Calculations on the S_C–C_i pair in 4H-SiC [P63mc] (hexagonal C site, spin moment 1 μB in charge state +1 and 0 μB in charge state 0, metastable in charge state 0) with DD-r²SCAN (remark: other motions may carry the capture; such barriers missed their lab check, and real ones can be far lower) yield a Marcus barrier for conduction-band electron capture by the +1 charge state of 0.53 eV. Calculations on the C_O–Sn_Hf pair in monoclinic HfO2 (on O bonded to 3 Hf at 2.08 Å on average, magnetization 1 μB per cell at charge +1 and 2 μB per cell at charge 0) with r2SCAN (remark: one charge is never the lowest (negative U); the spin is unsure; one vibration describes it poorly; the host also self-traps holes; from an extrapolated curve; such barriers missed their lab check, and real ones can be far lower) yield a nonradiative hole capture barrier in the Marcus approximation, charge state 0 before capture of 0.06 eV. Calculations on N on O's site in anatase TiO2 [I41/amd] (net spin 1 μB at charge +2 and 0 μB at charge +1, in a metastable form at charge +2) with r2SCAN (remark: one charge is never the lowest (negative U); the host also self-traps holes; such barriers missed their lab check, and real ones can be far lower) yield a nonradiative hole capture barrier in the Marcus approximation, charge state +1 before capture of 0.06 eV. Calculations on Cd on Ga's site in β-Ga2O3 [C2/m] (on the Ga site with 6 O neighbours at a mean 2.00 Å, net spin 1 μB at charge 0 and 0 μB at charge -1) with HSE06 (remark: the host also self-traps holes; such barriers missed their lab check, and real ones can be far lower) yield a nonradiative hole capture barrier in the Marcus approximation, charge state -1 before capture of 0.01 eV. With HSE06, we obtain for Fe_Hf in HfZrO4 [Pc] (total magnetic moment 5 μB for q = -1 and 4 μB for q = -2) (remark: such barriers missed their lab check, and real ones can be far lower) a Marcus barrier for conduction-band electron capture by the -1 charge state of 0.41 eV.